First-principles data

Task: estimate the r2SCAN result for Be2CdHgSe4 (space group I-4).
Answer: lowest optical phonon at the zone centre (negative if imaginary) 47.32 cm⁻¹, mean lattice thermal conductivity at 300 K 3.034 W/(m K), lattice thermal conductivity across the c axis at 300 K 3.227 W/(m K), lattice thermal conductivity along the c axis at 300 K 2.649 W/(m K) and mean lattice thermal conductivity at 300 K with a single isotope of each element 3.073 W/(m K)

Q: What does HSE06 give for trigonal NaFeO6Cl (space group #149)?
A: The net moment is 0.22 μB/atom.

Q: What does PET-MAD-S 1.6 (machine-learned potential) give for tetragonal LaTeF (space group #129)?
A: The volume is 23.8 Å³/atom.

Q: What does LDA give for rhombohedral RbSnAs (space group #160)?
A: The volume is 31.5 Å³/atom.

Task: estimate the TPSS result for tetragonal Ti3W2Ru (space group #123).
Answer: energy of formation -0.20 eV/atom

Task: estimate the HISS+SOC result for trigonal CsRbLiInH6 (space group #156) (+1.6% (0001) biaxial strain, out-of-plane dimension fixed).
Answer: theoretical smallest direct gap 3.005 eV

Task: estimate the PBEsol result for monoclinic Ta2CrTiMn2 (space group #12).
Answer: lowest optical phonon at the zone centre (negative if imaginary) 137.8 cm⁻¹

Task: estimate the AM05 result for monoclinic WZn (space group #11).
Answer: energy of formation 0.19 eV/atom

Task: estimate the rSCAN result for trigonal InGaNAs (space group #156) (remark: doubtful: it includes the strain energy of another functional's geometry).
Answer: energy of formation -0.12 eV/atom

Q: What does mTASK give for tetragonal K2NaVO8 (space group #121) (remark: doubtful)?
A: The mean electron mass is 8.94 m_e.

Task: estimate the BEEF-vdW result for tetragonal Ca4CoCuAg2N2 (space group #139) (keeping the Sr4CoCuAg2N2 lattice).
Answer: theoretical band gap 0.00 eV

Q: What does rVV10 give for trigonal ordered WS0.75Se1.25 (space group #156) (-2.4% (0001) biaxial strain)?
A: The volume is 19.6 Å³/atom.

Q: What does PBEsol give for monoclinic MoCu2Al (space group #10)?
A: The density of states within about 0.2 eV of the Fermi level is 0.488 states/eV per atom, the mean Fermi velocity is 3.704 10⁵ m/s, the shear modulus (Hill average) is 43.80 GPa, the Young's modulus (Hill average) is 121.0 GPa, the Drude plasma energy (mean over directions) is 4.681 eV and the resistivity times mean free path, ρλ (mean over directions) is 12.38 10⁻¹⁶ Ω m².

Q: What does PBEsol give for rhombohedral CaCd2Zn2Te5 (space group #160) (under uniaxial strain of +0.75% in the [0001] direction) (remark: without LO-TO splitting)?
A: The top optical phonon is 228 cm-1.

Task: estimate the BEEF-vdW result for monoclinic MgAs4 (space group #14) (remark: doubtful: the gap is so narrow that the bands may be inverted).
Answer: mean electron mass 0.32 m_e

Q: What does HSE06+BSE give for rhombohedral NaCaTeI (space group #160)?
A: The refractive index at 589 nm with excitons is 2.443.